First-principles data

Compound; Symmetry; System; Functional; Remark; Formation energy [eV]
Hf2TaNbC4; R-3m; neutral C interstitial, 32-atom cell, from the pure elements; DFT-HSE06; doubtful: it includes the strain energy of another functional's geometry; 4.63
LaThPt4Si4; C2/m; neutral O interstitial, 30-atom cell, from the pure elements; MACE-MPA-0 (machine-learned potential); doubtful; -3.02
La6SiP2S3; C2/m; neutral Si-on-P antisite, 36-atom cell, from the pure elements; PET-OMAD-S (machine-learned potential); -; 1.92
CuSnSb; P3m1, no. 156; neutral Sb-site vacancy, supercell size: 27 atoms, reference: pure elements; r²SCAN+SOC; doubtful: it includes the strain energy of another functional's geometry; 1.21
Ba2Au3Sn4Ge; P-4m2; neutral Ge-on-Sn antisite (site 1 of 3), 30-atom cell, from the pure elements; BEEF-vdW; doubtful: it includes the strain energy of another functional's geometry; 0.20
IrGe4; C2/c, no. 15; neutral Ir-site vacancy, 30-atom supercell, Ir-rich conditions; DFT-PBEsol; -; 2.53
Sc2TaNbO8; C2; neutral Sc vacancy (site 1 of 2), 24-atom cell, from the pure elements; DFT-PBEsol; -; 14.05
Sc14HfTi; Amm2; neutral C interstitial, 32-atom cell, from the pure elements; DFT-PBEsol; -; -1.21
La2Pt3Al4Sn; P-4m2, no. 115; neutral Al-site vacancy (site 3 of 3), supercell size: 30 atoms, reference: pure elements; r²SCAN+SOC; doubtful: it includes the strain energy of another functional's geometry; 1.09
Ba2PI; R-3m, no. 166; neutral Ba-site vacancy, supercell size: 28 atoms, reference: pure elements; DFT-HSE06; doubtful: it includes the strain energy of another functional's geometry; 4.84
Ge5Si; R32; neutral Li interstitial, 48-atom cell, Ge-rich; DFT (LDA); doubtful: it includes the strain energy of another functional's geometry; -0.11
LaCoNi; P-6m2, no. 187; neutral Co antisite on the Ni site, supercell size: 24 atoms, reference: pure elements; DFT-PBEsol; -; 0.30
Zr3TiIn3Se8; R-3m; neutral Ne interstitial, 30-atom cell, from the pure elements; DFT-r2SCAN; -; 0.03
Ge3SSeTe; P1; neutral Li interstitial, 36-atom cell, from the pure elements; optB88-vdW; doubtful: it includes the strain energy of another functional's geometry; 0.38
Co3In2O8; C2/m; neutral In interstitial, 26-atom cell, from the pure elements; r²SCAN+rVV10; doubtful: it includes the strain energy of another functional's geometry; 1.06
CdZn7O8; P3m1; neutral O interstitial, 48-atom cell, from the pure elements; DFT (LDA); doubtful: it includes the strain energy of another functional's geometry; 0.69
ThCo9Si2; I4_1/amd, no. 141; neutral Si-site vacancy, supercell size: 24 atoms, reference: pure elements; r²SCAN+rVV10; doubtful: it includes the strain energy of another functional's geometry; 2.62
SrVNiAs2; I-4m2, no. 119; neutral vanadium-site vacancy, supercell size: 25 atoms, reference: pure elements; AM05; doubtful: it includes the strain energy of another functional's geometry; 0.69
Pt9AuCu2; P4/mmm, no. 123; neutral Pt-site vacancy (site 1 of 4), supercell size: 48 atoms, reference: pure elements; PET-OMat-S (machine-learned potential); -; 0.68
Sr3Pd3Si; P-1, no. 2; neutral Pd-site vacancy (next to 2 Pd), supercell size: 28 atoms, reference: pure elements; DFT-r2SCAN; -; 1.39
CaCu11Si; P-1, no. 2; neutral Si antisite on the Cu site (next to 8 Cu and 2 Si), supercell size: 26 atoms, reference: pure elements; DFT-HSE06; doubtful: it includes the strain energy of another functional's geometry; 0.16
LiMgFeO3; C2; neutral Li vacancy, 36-atom cell, from the pure elements; mBEEF; doubtful: it includes the strain energy of another functional's geometry; 4.01
CaZnAsH; R-3m, no. 166; neutral H-site vacancy, supercell size: 56 atoms, reference: pure elements; DFT-HSE06; doubtful: it includes the strain energy of another functional's geometry; 1.06
CaPd3Au; Imma; neutral Pd vacancy (next to 2 Au, 1 Ca and 6 Pd), 30-atom cell, from the pure elements; DFT-r2SCAN; -; 0.92